- W-Ti-Rh compound W₃TiRh₂ [Fmm2]: hybrid DFT (HSE06) E_f -0.03 eV/atom